Calculated properties

Calculations on PdAuZnAl intermetallic [P4mm] with r2SCAN yield an E$_{form}$ of -0.5 eV per atom.
Calculations on CaBi$_4$Si$_3$O$_{13}$ [P6$_3$] with r2SCAN yield an E$_{form}$ of -2.3 eV per atom.
With r2SCAN, we obtain for Ba$_4$GeN$_4$ [P$\bar{1}$] an E$_{form}$ of -0.7 eV per atom.
Calculations on Li$_2$ZnRhF$_8$ (lithium zinc rhodium fluoride) [Cmmm] with r2SCAN yield an E$_{form}$ of -2.4 eV per atom.
Calculations on AgMnSe$_2$ (silver manganese selenide) [P$\bar{3}$m1] with r2SCAN yield an E$_{form}$ of -0.5 eV per atom.
With r2SCAN, we obtain for Sr2Pd3Zn6 [P-62m] an E$_{form}$ of -0.4 eV per atom.
With r²SCAN+rVV10, we obtain for RbMgPdCl$_6$ (rubidium magnesium palladium chloride) [C2] an E$_{form}$ of -1.5 eV per atom.
Calculations on NbCoAl intermetallic [P$\bar{6}$2m] with r2SCAN yield an E$_{form}$ of -0.3 eV per atom.